First-principles data

## HfHCpN adsorbed on Hf/N-terminated HfN(100)
optB88-vdW//rev-vdW-DF2 results
remark: the same calculation in rev-vdW-DF2 missed its lab check
formation energy (against Hf(s), CH4(g), NH3(g) and H2(g)): 2.31 eV

## short-circuited Ir/o-Hf0.5Zr0.5O2/Ir heterostructure (polar Pca2_1 phase, all layers (111)-oriented), 6 cation planes thick, ordered alloy, fcc Ir strained to fit the film, abrupt single-domain model, polarization counted from cubic fluorite, with 1 O added for each outermost cation at its top interface, polarized away from the top interface
PBEsol on r2SCAN+rVV10 geometries results
remark: not checked against measurements; includes any change in the interface's reconstruction
energy change from the stoichiometric interface (relative to O2 at 0 K, uncorrected): -1.01 eV per O added

## amorphous In-Ga-Zn oxide (In:Ga:Zn = 2:1:2), In atom (bonded to 5 O at 2.14 to 2.25 Å), defect-free, quenched sample 7
LAK on r2SCAN geometries results
remark: such values missed their lab check, which had only other elements; a learned potential made the glass
quadrupole coupling C_Q of ¹¹⁵In: 250 MHz

## reaction MoH2(EtCp)2* → MoH2(cyclo[C(CHCH3)CHCHCHCH])(EtCp)* + H* on Mo(110) precovered with 9.1 O per nm², cell cross-section 1.75 nm^2
harmonic transition-state theory on optB88-vdW//rev-vdW-DF2 results
remark: the same calculation in rev-vdW-DF2 missed its lab check on clean surfaces' barriers; may be too fast, as any rise to the separated fragments isn't counted
log10 of the reaction probability per collision from the gas (300 °C, if the layer doesn't block it): 0.0

## one S atom on free-standing monolayer h-BN with a single B vacancy whose 3 rim atoms are replaced by O
r2SCAN+rVV10 results
remark: barely checked against measurements
binding energy (at its deepest site, against the free atom, positive if bound): 0.79 eV
energy relative to an adatom on the pristine sheet (at its deepest site): -0.05 eV

## regular O atom (as a self-trapping site) near the interface of SiO2 on the polar faces of 4H-SiC (model 3), 1.0 Å into the amorphous SiO2 from interface 1, the Si face (0001) of 4H-SiC against SiO2, site bonded to 2 Si
TASK results
remark: one site in one model; shallow levels aren't counted
stable charge across the gap of 4H-SiC: 0.00 e

## P42/nmc tetragonal Hf0.5Zr0.5O2, Gd on 12.5% of cation sites, compensating O vacancies on 3.12% of O sites, polar-phase (111) in-plane lattice, ε∥ = -2%, this phase in its lowest-energy epitaxial orientation, single quasirandom Hf14Zr14Gd4O62 supercell
DFT (LDA) results
remark: the same calculation in r2SCAN+rVV10 missed its lab check; the tetragonal cell is distorted, and is tetragonal only on average; nearer to cubic than to tetragonal
energy relative to the polar Pca21 film: -52.5 meV per formula unit

## α-cristobalite SiO2(101) surface with 4.9 single silanol groups/nm², reaction O-Ge(OMe)3* + Se(SiMe3)2 → O-Ge(OMe)2(Se(SiMe3))* + SiMe3(OMe) (ligand swap with a co-reactant; following O-H* + Ge(OMe)4 → O-Ge(OMe)3* + MeOH; the grafted Ge is bonded to one O of the surface), slab area 1.63 nm² per cell
HSE06-D3(BJ)//r2SCAN+rVV10 results
lowest unoccupied level of the slab (after the step, with any gaseous product gone, relative to vacuum): -1.29 eV

## gas-phase ligand exchange between SnH2(CH3)2 and BH3 to form SnH3(CH3) and BH2CH3
ωB97X-D3(BJ) results
reaction entropy at 298 K and 1 bar: 13.4 J/(mol K)
zero-point contribution to the reaction enthalpy: 0.3 kJ/mol

## aqueous [Pb(SO4)(OH)(H2O)]⁻ ion, distorted trigonal pyramidal, singlet, ligand bound by 1 sulfuryl O; ligand, in any protonation state: sulfate
B3LYP-D4/C-PCM with no outer waters results
O-H bond length of the most positive H: 0.971 Å
zero-point energy: 140.9 kJ/mol
coordination number of Pb: 3

## amorphous InGaZnO_x (In/Ga/Zn molar ratio 3/2/1), O atom (bonded to 2 In and 1 Zn at 1.97 to 2.11 Å), pristine structure from quench run 4
LAK on r2SCAN geometries results
remark: such values missed their lab check; a learned potential made the glass
quadrupole coupling C_Q of ¹⁷O: 4.15 MHz

## HfO2 (space group Pca21), vacancy-Al pair (VO–AlHf), defect charge +2, S = 1/2, O position (4 × Hf, d_avg = 2.18 Å), ~C1 point symmetry
PBEsol on HSE06 geometries results
remark: the electron may be partly the host's own
net spin on all the Al atoms: -0.01 electrons
net spin on all the Hf atoms: -0.01 electrons
net spin on all the O atoms: 1.02 electrons